{"compound": "Ru2Si", "space_group": "Pnma", "method": "optB88-vdW//rev-vdW-DF2", "remark": "not checked against measurements", "harmonic ΔG of formation at 200 °C [eV/atom]": -0.311, "harmonic ΔG of formation at 300 °C [eV/atom]": -0.313, "harmonic ΔG of formation at 400 °C [eV/atom]": -0.315}
{"compound": "cubic Hf3N4", "space_group": "I-43d", "method": "optB88-vdW//rev-vdW-DF2", "remark": "not checked against measurements", "harmonic ΔG of formation from Hf(s) + N2(g) at 200 °C and 1 bar N2 [eV/atom]": -1.490, "harmonic ΔG of formation from Hf(s) + N2(g) at 300 °C and 1 bar N2 [eV/atom]": -1.436, "harmonic ΔG of formation from Hf(s) + N2(g) at 400 °C and 1 bar N2 [eV/atom]": -1.382}
{"compound": "Cu3Al", "space_group": "Pmmn", "method": "RPBE//rev-vdW-DF2", "remark": "not checked against measurements", "harmonic ΔG of formation at 200 °C [eV/atom]": -0.185, "harmonic ΔG of formation at 300 °C [eV/atom]": -0.184, "harmonic ΔG of formation at 400 °C [eV/atom]": -0.184}
{"compound": "Ti7Cl16", "space_group": "Pnnm", "method": "RPBE//rev-vdW-DF2", "remark": "not checked against measurements; open d shells are described poorly without a U", "harmonic ΔG of formation from Ti(s) + Cl2(g) at 200 °C and 1 bar Cl2 [eV/atom]": -1.142, "harmonic ΔG of formation from Ti(s) + Cl2(g) at 300 °C and 1 bar Cl2 [eV/atom]": -1.084, "harmonic ΔG of formation from Ti(s) + Cl2(g) at 400 °C and 1 bar Cl2 [eV/atom]": -1.028}
{"compound": "Ta3O8", "space_group": "Pmma", "method": "rev-vdW-DF2", "remark": "not checked against measurements; open d shells are described poorly without a U", "harmonic ΔG of formation from Ta(s) + O2(g) at 200 °C and 1 bar O2 [eV/atom]": -2.458, "harmonic ΔG of formation from Ta(s) + O2(g) at 300 °C and 1 bar O2 [eV/atom]": -2.395, "harmonic ΔG of formation from Ta(s) + O2(g) at 400 °C and 1 bar O2 [eV/atom]": -2.332}
{"compound": "Sc7P3", "space_group": "P6_3mc", "method": "RPBE//rev-vdW-DF2", "remark": "not checked against measurements", "ΔG_f(200 °C) in the harmonic approximation, relative to solid Sc and black P [eV/atom]": -0.940, "ΔG_f(300 °C) in the harmonic approximation, relative to solid Sc and black P [eV/atom]": -0.938, "ΔG_f(400 °C) in the harmonic approximation, relative to solid Sc and black P [eV/atom]": -0.936}
{"compound": "C14 ZrAl2", "space_group": "P63/mmc", "method": "optB88-vdW//rev-vdW-DF2", "remark": "not checked against measurements", "harmonic ΔG of formation at 200 °C [eV/atom]": -0.502, "harmonic ΔG of formation at 300 °C [eV/atom]": -0.495, "harmonic ΔG of formation at 400 °C [eV/atom]": -0.488}
{"compound": "MoBr2", "space_group": "Cmce", "method": "optB88-vdW//rev-vdW-DF2", "remark": "not checked against measurements", "harmonic ΔG of formation from Mo(s) + Br2(g) at 200 °C and 1 bar Br2 [eV/atom]": -0.646, "harmonic ΔG of formation from Mo(s) + Br2(g) at 300 °C and 1 bar Br2 [eV/atom]": -0.591, "harmonic ΔG of formation from Mo(s) + Br2(g) at 400 °C and 1 bar Br2 [eV/atom]": -0.537}